* Mn3VS4 (Pm-3m), temperature: 300, grain: 20: r2SCAN+rVV10 (remark: without scattering by spins) lattice contribution to the thermal conductivity at room temperature, maximized over direction (Boltzmann equation, r2SCAN functional) 9.35 W/(m K), κ<sub>L</sub> (avg., isotopically pure, 300 K, r2SCAN-BTE) 9.36 W/(m K), r2SCAN-BTE κ<sub>l</sub> ∥ a at room temperature 9.35 W/(m K), κ<sub>L</sub> along b at room temperature (r2SCAN, phonon BTE) 9.35 W/(m K), lattice contribution to the c-axis thermal conductivity at room temperature from Boltzmann transport theory at the r2SCAN level 9.35 W/(m K)
* tetragonal neodymium zinc germanide Nd<sub>2</sub>Zn<sub>5</sub>Ge<sub>3</sub> (P4mm): r²SCAN G 33 GPa, E 88 GPa
* orthorhombic SbAs (Pnma): r2SCAN+rVV10 density 6.16 g/cm^3, crystal binding energy relative to isolated atoms 2.91 eV/atom, DOS at the Fermi level 0.044 per eV per atom [experiment: SbAs (allemontite, R-3m): density = 6.277 g/cm³ (X-ray cell)]
* orthorhombic scandium germanide ScGe<sub>2</sub>(041) surface (Cmcm): r²SCAN surface formation energy 1.17 J/m2
* BiTe2S (Cmcm), start: r²SCAN: G0W0@r2SCAN G0W0 electron lifetime at 2 eV 7.9 fs, G0W0 electron inelastic mean free path at 2 eV 5.5 nm, quasihole lifetime at 2 eV from one-shot GW 8.2 fs, inelastic scattering length of holes at 2 eV in the G0W0 approximation 4.3 nm, G0W0 electron inelastic mean free path at 5 eV 2.2 nm
* LuCo2Si2 (I4/mmm): r²SCAN intrinsic resistivity at 300 K 11.8 μΩ-cm
* cubic Mn-Zr-Al compound Mn<sub>2</sub>ZrAl (Fm-3m): r²SCAN bulk elastic modulus 86 GPa
* TiSe3 (P21/m): r2SCAN+rVV10 calculated energy band gap 0.18 eV
* alpha-Zr(10-10) surface (P6<sub>3</sub>/mmc): r2SCAN+D4 vacuum work function 3.75 eV [experiment: Zr (P63/mmc): work function = 4.12 eV (thermionic emission)]
* Ba2Gd2O5 (P4mm): HSE06, on the structure from r2SCAN high-frequency dielectric constant (HSE06) 3.71
* trigonal Rh-Ag-In compound Rh<sub>12</sub>Ag<sub>3</sub>In<sub>14</sub> (P-3m1): r²SCAN calculated energy band gap 0.00 eV
* tetragonal Li-Pt-In compound Li<sub>3</sub>Pt<sub>2</sub>In<sub>3</sub>(111) surface (P-4m2): r²SCAN surface formation energy 0.95 J/m2
* monoclinic GaCd<sub>2</sub>Ag<sub>2</sub>AsSe<sub>6</sub> (Cm): r²SCAN bulk elastic modulus 34 GPa
* orthorhombic nickel aluminum oxide Ni<sub>5</sub>Al<sub>6</sub>O<sub>14</sub> (Cmmm): r²SCAN largest site-resolved magnetic moment 1.60 μB, magnetic polarization J 0.00 T, energy advantage of parallel spin alignment over the best alternative arrangement -125 meV per magnetic atom
* hexagonal niobium sulfide NbS (P-6m2): r²SCAN G 106 GPa, E 269 GPa
* orthorhombic tantalum boride Ta<sub>16</sub>B<sub>15</sub> (Cmm2): r²SCAN E<sub>form</sub> -0.82 eV/atom